Simulation summary

When the etch step (*Si)GeF3 + *Ge-F → *Si + *Ge + GeF4(g) (GeF4 leaving, with a neighbour's F; once the site has reacted with 2 F2) on Si₀.₅Ge₀.₅(100)(2×1) with two F per dimer (one on each atom) (at the Ge that starts bonded to F at 1.70, F at 1.76, F at 1.76, F at 2.27 and Si at 2.37 Å, whose 2.37 Å bond breaks, 1.22 nm² cell) is calculated with RPBE//r2SCAN+rVV10 (remark: r2SCAN+rVV10 missed its lab check on desorption; may include the relief of strain in an etched pit; one random arrangement of the alloy), the reaction energy (to the separated products) is 0.06 eV and the desorption energy of the gaseous product is -0.31 eV.
When the Li_{Ga}-S_{O} associate in β-Ga₂O₃ (charge -1, spin 1/2, on the Ga site with 4 O at a mean 1.84 Å and the O site with 3 Ga at a mean 1.91 Å, about Cs symmetry, nucleus: Ga with 4 O at 1.83 to 1.87 Å, 3.29 Å from the atom with the most spin, mean of 2 alike) is calculated with PBEsol on HSE06 geometries (remark: this charge is never the stable one; the isotropic part lacks core polarization), the isotropic ⁶⁹Ga hyperfine coupling a is -9.68 MHz and the axial ⁶⁹Ga hyperfine coupling b (A∥ = a + 2b) is 0.33 MHz.
We ran DFT (r2SCAN) on a Zn atom (bonded to 4 O at 1.96 to 2.01 Å) in amorphous Ga-Zn mixed oxide with a molar Ga-to-Zn ratio of 1:5 (defect-free, quenched sample 6) (remark: such values missed their lab check; a learned potential made the glass; the sign means little, as η is near 1) and found that its quadrupole coupling C_Q of ⁶⁷Zn is -11.3 MHz and its field-gradient asymmetry η is 0.96.
When the band of the O-H stretch of OH bonded to Ge (one mode per cell) at the reacting site before the step Ge-O-H* + Hf(NMe2)4 → Ge-O-Hf(NMe2)3* + HNMe2 (earlier: GeCl4 binds at O-H and loses Cl as HCl, then H2O replaces the grafted group's Cl with OH, releasing HCl (three times)) on α-cristobalite SiO₂(101) surface with 4.9 single silanol groups per nm² (1.6 nm² cell) is calculated with r2SCAN+rVV10 (remark: not checked against measurements), the infrared intensity (per cell, field normal to the surface) is 62 km/mol.
We ran rev-vdW-DF2//r2SCAN+rVV10 on the reaction OH* + NH3 → NH2* + H2O (surface group's replacement) on hydroxylated bixbyite In2O3(111), with 3.4 bridging OH per nm² (1.78 nm² cell) (remark: not checked against measurements) and found that its adsorption energy before reaction (negative if bound) is -0.99 eV, its reaction energy (from the separated reactants to the separated products) is 0.26 eV, its reaction energy (from the separated reactants to the adsorbed products, before desorption) is -0.48 eV and its desorption energy of the gaseous product is 0.74 eV.
When the reaction O-H* + InMe3 → O-InMe2* + CH4 (first ligand exchange) on GaAs(110), with one OH on each top Ga and one H on each top As (1.35 nm² cell) is calculated with transition-state theory on r2SCAN+rVV10 (remark: this method missed its lab check on barriers), the log10 of the rate constant of crossing the barrier in s⁻¹ (from the adsorbed state, 300 °C) is 7.6 and the log10 of the rate constant of crossing the barrier in s⁻¹ (from the adsorbed state, 400 °C) is 8.4.
When an O atom (bonded to 2 Si at 1.61 to 1.65 Å with an angle of 148°; 2.2 Å from the defect's centre; 1.1 Å into the amorphous SiO2 from the Si/SiO2 interface at the channel's upper face) at an O vacancy (charge 0; 0.1 Å into the amorphous SiO2 from the Si/SiO2 interface at the channel's upper face) in a stack of HfO₂ on SiO₂/Si(001) is calculated with r2SCAN ΔSCF on HSE06 geometries (remark: atoms' shifts narrowly missed their lab check; one small model of the interface), the core-level O 1s binding-energy shift (relative to the same atom without the defect) is -0.08 eV.
We ran ωB97X-D3(BJ) on the gas-phase ligand exchange MoI4 + SiH2Cl2 → MoHI3 + SiHCl2I and found that its reaction entropy at 298 K and 1 bar is 29.8 J/(mol K) and its zero-point contribution to the reaction enthalpy is -3.7 kJ/mol.
We ran r2SCAN on r2SCAN+rVV10 geometries on a Si atom (in SiH; bonded to H, and to 3 Pt of the surface) of reacted SiH4 (split into SiH (on Pt) and 3 × H (on Pt)) on clean (111) surface of platinum (coverage 0.94 per nm²) (remark: other products may be lower) and found that its Bader charge of Si (ground state) is 2.11 e, its Bader charge of Si (with the core hole, counting its charge) is 0.76 e and its adsorbate's gain of Bader electrons with the core hole (which overstates the charge transfer) is 2.01.
We ran DFT (r2SCAN) on diffusion of the interstitial F along the coincidence interface of Al3Sc(111) with O-terminated α-quartz SiO2(0001) (matched at 3:4 surface cells, rotated by 30°, SiO2 strained by 1.7% and 1.7%) (remark: this method missed its lab check; an idealized interface; a lower structure may exist) and found that its segregation energy from the same defect in bulk Al3Sc (negative if bound) is -3.62 eV.
We ran HSE06 ΔSCF on r2SCAN+rVV10 geometries on a surface Ge atom (bonded to H and 3 Ge; 1.6 Å below the adsorbate-free surface's top heavy atom) beside reacted SiH2I2 (split into H3IO2Si (with H2O2 from the slab, with no bond to the surface), H (on Ge) and I (on Ge)) on (OH + H)/Ge(100)-(2×1) (one pair per dimer, all OH on one side of the row) (coverage 0.78 per nm²) (remark: its lab check passed, but had no case like this; a 3p hole stands in for the 3d one; other products may be lower) and found that its core-level Ge 3d5/2 binding energy (from the vacuum level of the adsorbate-free surface, calibrated to one measured line) is 34.03 eV and its core-level Ge 3d5/2 binding-energy shift (relative to the substrate's own line) is 0.08 eV.
When interstitial hydrogen near the interfaces of a ZrO₂/SiO₂ bilayer dielectric on Si(001) (2.7 Å into the amorphous SiO2 from interface 3, the second interface of SiO2 with ZrO2, bonded to 1 O at charge +1, bonded to 1 Si at charge -1) is calculated with HISS (remark: one site in one model; shallow levels aren't counted), the stable charge with the Fermi level at the VBM of Si is 1 e and the stable charge with the Fermi level at the CBM of Si is -1 e.
When substitutional Au on the Al site at the 1/2⟨110⟩ 60° dislocation in Al (Fm3̄m, No. 225) (Burgers vector 1/2⟨110⟩, line along ⟨110⟩, glide plane (111), one defect per 8.5 Å of line) is calculated with DFT (PBEsol), the distance from Au to its nearest atom (in the bulk) is 2.83 Å and the Löwdin charge of Au (in the bulk) is 0.76 e.
We ran rev-vdW-DF2//r2SCAN+rVV10 on the removal of one surface atom as LaF3(g) on fluorinated hexagonal La₂O₃(0001) model with F, restructured, at a HF coverage of 0.8 per nm² (1.20 nm² cell) (remark: not checked against measurements; a rebuilt layer, which a real surface needn't reach; an upper bound) and found that its removal energy (at the easiest site found, with any ligands taken from the surface) is 5.92 eV.
We ran ωB97M-V//r2SCAN+rVV10 on the reaction Cu* + Cl* + Hdmae(g) → Cu vacancy + Cu(dmae)(g) + HCl(g) (dmae = 2-dimethylaminoethoxide) at a top Cu atom (originally bonded to 3 Cl) on CuCl (110) surface (1.60 nm² cell) (remark: r2SCAN+rVV10 missed its lab check on which materials etch; the whole slab distorted, so it may not be the real surface) and found that its overall reaction energy per atom removed is 3.68 eV.
We ran DFT (r2SCAN) on the V_{Cd}-V_{Cd} associate in CdTe (in its lowest form at each charge) (remark: the pair may not be bound; not checked against measurements) and found that its transition level above valence band (-2/-3) is 0.95 eV, its pressure coefficient of the transition level's height above the valence band (-2/-3) is -79 meV/GPa and its pressure coefficient of the transition level's depth below the conduction band (-2/-3) is 159 meV/GPa.